PBEsol predicts that TaMoIr10 (C2/m) has a frequency of the lowest Γ-point optical mode (negative values denote imaginary frequencies) of 99.32 1/cm.

SevenNet-0 (machine-learned potential) gives Sc$_{2}$CS (R3m) (+2% (0001) biaxial strain) a frequency of the lowest Γ-point optical mode (negative values denote imaginary frequencies) of 168.7 1/cm.

LDA predicts that K$_{3}$Ag$_{3}$P$_{2}$ (R$\bar{3}$m) has a frequency of the lowest Γ-point optical mode (negative values denote imaginary frequencies) of 72.00 1/cm.

PET-MAD-S 1.6 (machine-learned potential) gives HgZn$_{2}$SSe$_{2}$ (Cm) a frequency of the lowest Γ-point optical mode (negative values denote imaginary frequencies) of 35.37 1/cm, a mean κ$_{lat}$ (T = 300 K) of 1.867 W/m·K and a lattice thermal conductivity (κ$_{xx}$ + κ$_{yy}$ + κ$_{zz}$)/3 at 300 K with one isotope per element of 1.885 W/m·K.

PET-OMAD-S (machine-learned potential) predicts that MgBeGe$_{2}$As$_{4}$ (I$\bar{4}$) (fixed MgBeSn$_{2}$As$_{4}$ cell) has a frequency of the lowest Γ-point optical mode (negative values denote imaginary frequencies) of 85.68 1/cm.

PET-OMAD-S (machine-learned potential) gives SrZn$_{2}$Ga (R$\bar{3}$m) a frequency of the lowest Γ-point optical mode (negative values denote imaginary frequencies) of 26.10 1/cm.

PBEsol gives zincite (zinc oxide) (+1.2% (10$\bar{1}$0) biaxial strain) a frequency of the lowest Γ-point optical mode (negative values denote imaginary frequencies) of 88.27 1/cm.

PBEsol gives Ag10PtAu (Fmmm) (-1.5% biaxial strain in the (100) plane) a frequency of the lowest Γ-point optical mode (negative values denote imaginary frequencies) of 50.57 1/cm.